Simulation summary

Within vdW-DF-cx, the Sc-Au-Hg compound Sc3Au2Hg (P4/mmm) is found to have a calculated electronic band gap of 0.0 eV.